Computed values

Calculations on V_O-V_O in alpha-quartz germanium dioxide (charge +1, spin 1/2, about C1 symmetry, nucleus: Ge with 2 O at 1.78 Å and 1 Ge at 2.56 Å, with the most spin) with HSE (remark: this charge is never the stable one) yield a ⁷³Ge quadrupolar coupling constant of 32.5 MHz, an EFG asymmetry parameter η of 0.81, a Voronoi spin population of the atom of 0.503 electrons, a Ns↑ − Ns↓ in the atom's PAW sphere of 0.116 electrons, a Np↑ − Np↓ in the atom's PAW sphere of 0.178 electrons and an atomic d spin population ρd (PAW sphere) of 0.003 electrons.